HfO₂ (Pca2₁), W substitutional on Hf, charge -3, spin 1/2, about C1 symmetry, nucleus: Hf with 8 O at 2.03 to 2.86 Å, 3.7 Å from the atom with the most spin; PBEsol on HSE06 geometries (remark: hardly checked against measurements for such a metal; the electron may be partly the host's own; the isotropic part lacks core polarization); ¹⁷⁷Hf Fermi contact hyperfine interaction 19.1 MHz; ¹⁷⁷Hf dipolar HFC A_dip (A∥ = A_iso + 2A_dip) 0.83 MHz